Computed values

Nb5VW2 (space group I4/mmm)
functional: r2SCAN
states at the Fermi level per eV per atom of its element (Nb 4d): 0.84
states at the Fermi level per eV per atom of its element (V 3d): 1.22
states at the Fermi level per eV per atom of its element (W 5d): 0.88

Sr2Au3Ga2 (space group Cmcm)
functional: r2SCAN
states at the Fermi level per eV per atom of its element (Sr 4d): 0.41
states at the Fermi level per eV per atom of its element (Au 5d): 0.057
states at the Fermi level per eV per atom of its element (Ga 4s): 0.059
states at the Fermi level per eV per atom of its element (Ga 4p): 0.43

ScCo4Ru (space group F-43m)
functional: r2SCAN
states at the Fermi level per eV per atom of its element (Sc 3d): 0.31
states at the Fermi level per eV per atom of its element (Co 3d): 0.52
states at the Fermi level per eV per atom of its element (Ru 4d): 0.62

Ru2Zr3 (space group P4/mmm, tetragonal)
functional: r2SCAN
states at the Fermi level per eV per atom of its element (Zr 4d): 0.38
states at the Fermi level per eV per atom of its element (Ru 4d): 0.20

TaZrC (space group P3m1, trigonal)
functional: r2SCAN
states at the Fermi level per eV per atom of its element (Zr 4d): 0.75
states at the Fermi level per eV per atom of its element (Ta 5d): 0.62
states at the Fermi level per eV per atom of its element (C 2p): 0.096

Cu3Pd4Ti2 (space group C2/m, monoclinic)
functional: r2SCAN
states at the Fermi level per eV per atom of its element (Ti 3d): 1.19
states at the Fermi level per eV per atom of its element (Pd 4d): 0.19
states at the Fermi level per eV per atom of its element (Cu 3d): 0.11

Mo3VP2 (space group Immm, orthorhombic)
functional: r2SCAN
states at the Fermi level per eV per atom of its element (V 3d): 0.71
states at the Fermi level per eV per atom of its element (Mo 4d): 0.64
states at the Fermi level per eV per atom of its element (P 3p): 0.056

InZnPtSc (space group F-43m, cubic)
functional: r2SCAN
states at the Fermi level per eV per atom of its element (Sc 3d): 0.81
states at the Fermi level per eV per atom of its element (Pt 5d): 0.22
states at the Fermi level per eV per atom of its element (Zn 3d): 0.012
states at the Fermi level per eV per atom of its element (In 5s): 0.028
states at the Fermi level per eV per atom of its element (In 5p): 0.34